{"compound": "Ir₃Rh₂", "space_group": "I4/mmm", "method": "PBEsol+DMFT", "largest paramagnetic-state d-shell local moment at long times [Bohr magnetons]": 0.096, "max. d-shell μ_inst [Bohr magnetons]": 1.299}
{"compound": "Co₂Ni₂GeSi₃(110) surface", "space_group": "Fmm2", "system": "6.6 Å film", "method": "HSE06", "theoretical electronic band gap [eV]": 0.00}
{"compound": "Zr2Zn3Ga3", "space_group": "Pmmm", "system": "Ge substituting for Ga (next to 2 Ga, 6 Zn and 4 Zr), 1 in 12", "method": "r2SCAN", "density of states within about 0.4 eV of the Fermi energy [states/eV per atom]": 0.248}
{"compound": "Hg₂ZnSeTe₂(010) surface", "space_group": "Cm", "system": "4.4 Å film", "method": "PBEsol+D3", "conduction band minimum below the vacuum level [eV]": 3.37}
{"compound": "MgIr₂Zn₆(112̄0) surface", "space_group": "R3̄m", "system": "14.6 Å film", "method": "r2SCAN", "density of states within about 0.2 eV of the Fermi energy [states/eV per atom]": 0.308}
{"compound": "CaAgCu₄", "space_group": "I4̄m2", "method": "TM", "density of states within about 0.4 eV of the Fermi energy [states/eV per atom]": 0.429}
{"compound": "Fr₂CrSe₂", "space_group": "Ibam", "method": "HSE06", "largest atomic spin magnetic moment [Bohr magnetons]": 3.623}
{"compound": "InGa3AlP5", "space_group": "Cm", "system": "(010) surface, 7.8 Å film", "method": "HSE06", "ionization energy [eV]": 5.91}
{"compound": "In₂Se₅", "space_group": "P1", "system": "Bi-on-Se substitution (Bi_Se) (site 4 of 5), 1 in 20", "method": "HSE06+D3(BJ)", "remark": "doubtful: it includes the strain energy of another functional's geometry", "substitution energy E_sub [eV]": 1.04}
{"compound": "Pb₆SnSe₄Te₃", "space_group": "Cm", "method": "HISS", "theoretical maximum bandgap in the neighbourhood of the Fermi energy [eV]": 0.688, "theoretical energy gap between occupied and unoccupied states [eV]": 0.688}
{"compound": "MgPtIn", "system": "slab model of the (110) surface, about 11 Å thick, with Ga for the outermost In", "method": "HSE06", "density of states within about 0.2 eV of the Fermi energy [states/eV per atom]": 0.407}
{"compound": "TiNb3Mo4", "space_group": "Pmmm", "system": "V substituting for Nb (site 1 of 2), 1 in 12", "method": "PET-OMat-S (machine-learned potential)", "substitution energy E_sub [eV]": 0.19}
{"compound": "La₇Ni₁₆", "space_group": "Fmm2", "system": "Pt-on-Ni substitution (Pt_Ni) (6-fold site), 1 in 32", "method": "HSE06", "density of states within about 0.4 eV of the Fermi energy [states/eV per atom]": 0.393}
{"compound": "Ba5RhAu2", "space_group": "Pbam", "method": "PBEsol", "lowest ω_opt(Γ) (< 0 if imaginary) [cm-1]": 22.89}
{"compound": "SrIn₂SnO₆(112̄0) surface", "space_group": "R3̄", "system": "5.5 Å film", "method": "r2SCAN+rVV10", "conduction band minimum below the vacuum level [eV]": 4.09}
{"compound": "Ni₅Ge(100) surface", "space_group": "Cmmm", "system": "3.5 Å film", "method": "r2SCAN", "average nearest-neighbor distance ⟨dNN⟩ [angstrom]": 2.379, "slab thickness between the outermost nuclei [angstrom]": 1.889, "minimum interatomic distance [angstrom]": 2.341}
{"compound": "MnPt₃O₈", "space_group": "R3̄m", "method": "HSEsol", "remark": "not the ground state", "total magnetic moment per atom [Bohr magnetons per atom]": 0.25}
{"compound": "HfTiSnS6", "space_group": "R3", "system": "sheet, 2 layers", "method": "rVV10", "average nearest-neighbor distance ⟨dNN⟩ [angstrom]": 2.486, "thickness excluding van der Waals radii [angstrom]": 8.753, "average spacing between adjacent layers [angstrom]": 5.840}
{"compound": "PbCd₂STe₂(112̄0) surface", "space_group": "P3m1", "system": "7.0 Å film", "method": "PBEsol", "ionization energy [eV]": 5.09}
{"compound": "beta-gallium(II) selenide", "system": "Be-on-Ga substitution (Be_Ga), 1 in 16", "method": "rev-vdW-DF2", "remark": "doubtful", "total magnetization of the cell [Bohr magnetons]": 0.170, "largest atomic spin magnetic moment [Bohr magnetons]": 0.013}
{"compound": "Zr₂Pt₃Si₄(110) surface", "space_group": "Cmce", "system": "10.1 Å film", "method": "PBEsol", "density of states within about 0.2 eV of the Fermi energy [states/eV per atom]": 0.338}
{"compound": "Rh₃Cu₃S₈", "space_group": "R3̄m", "system": "neutral Rh on the Cu site (Rh_Cu) (4-fold site), 28-atom cell, from the pure elements", "method": "r2SCAN+D3(BJ)+SOC", "remark": "doubtful: it includes the strain energy of another functional's geometry", "formation enthalpy [eV]": -0.25}
{"compound": "magnesium metavanadate", "space_group": "C2/m", "system": "Se-on-vanadium substitution (Se_V), 1 in 6", "method": "LDA", "remark": "doubtful", "theoretical maximum bandgap in the neighbourhood of the Fermi energy [eV]": 1.165}
{"compound": "Mg₆Bi₂N", "space_group": "Fm3̄m", "system": "neutral Mg on the Bi site (Mg_Bi), 36-atom cell, from the pure elements", "method": "TPSS", "remark": "doubtful: it includes the strain energy of another functional's geometry", "formation enthalpy [eV]": 0.82}
{"compound": "ReCr₂O₆(101) surface", "space_group": "P4₂/mnm", "system": "8.0 Å film", "method": "HISS", "largest atomic spin magnetic moment [Bohr magnetons]": 2.589}
{"compound": "Na₂NiSnO₄", "space_group": "P2/m", "system": "neutral Na monovacancy (V_Na) (site 2 of 2), 32-atom cell, from the pure elements", "method": "r2SCAN", "formation enthalpy [eV]": 3.02}
{"compound": "MgTi₅N₆(010) surface", "space_group": "C2/m", "system": "13.4 Å film", "method": "r2SCAN", "workfunction [eV]": 3.20}
{"compound": "NbRh3", "space_group": "Pm-3m", "system": "(111) surface, 4.4 Å film", "method": "HSE12+SOC", "remark": "doubtful: it includes the strain energy of another functional's geometry", "γ_surf [J m-2]": 2.53}
{"compound": "Ga4PAs3", "space_group": "P-4m2", "system": "neutral P vacancy, 32-atom cell", "method": "r2SCAN+D4", "remark": "doubtful", "total magnetization of the cell [Bohr magnetons]": 0.333, "largest atomic spin magnetic moment [Bohr magnetons]": 0.041}
{"compound": "SnGe₅Si₈", "space_group": "Cm", "system": "neutral Si monovacancy (V_Si) (site 4 of 8), 42-atom cell", "method": "PBEsol", "remark": "doubtful", "total magnetization of the cell [Bohr magnetons]": 0.333, "largest atomic spin magnetic moment [Bohr magnetons]": 0.040}
{"compound": "CoSI", "space_group": "C2/m", "system": "ultrathin sheet, 1 layer", "method": "HSE06", "theoretical electronic band gap [eV]": 1.54}
{"compound": "Ti2Nb3CN4", "space_group": "P-6m2", "system": "neutral N vacancy (next to 3 Nb and 3 Ti), 40-atom cell, from the pure elements", "method": "r2SCAN", "formation enthalpy [eV]": 3.62}